DFT results

[HSE06] tetragonal Ba2WAlO6 in #139, neutral V_O defect, 30-atom cell: DOS near EF (about ±0.4 eV) = 0.366 states/eV per atom
[HSE06] Ru4Ni3, (100) slab, about 8 Å thick ({221} on the underlying cubic axes), with Ir for the outermost Ru: electron work function = 4.84 eV
[HSE06] orthorhombic Pd2B(010) surface in #58, 7.6 Å film (remark: doubtful): DOS near EF (about ±0.2 eV) = 0.222 states/eV per atom
[PET-MAD-S 1.6 (machine-learned potential)] monoclinic InAl3P3As(010) surface in #8, 7.9 Å film: surface energy per unit area = 0.86 J/m^2
[PBEsol] triclinic RbGaF3 in #2 (remark: doubtful): hole conductivity effective mass (directional harmonic mean) = 5.111 m_e
[r2SCAN] hexagonal ScCuIn in #194, Y_Sc defect, 1 in 12: DOS near EF (about ±0.4 eV) = 0.638 states/eV per atom
[HSE06] In3Ga2P2Sb3 in C2, Si substituting for Ga, 1 in 6: theoretical widest gap in the density of states around EF = 0.693 eV, theoretical HOMO-LUMO energy gap ΔEHL = 0.000 eV
[HSE06] Ga3AlP2Sb2 in P3m1, (11-20) surface, 4.1 Å film (remark: doubtful: it includes the strain energy of another functional's geometry): surface energy per unit area = 0.40 J/m^2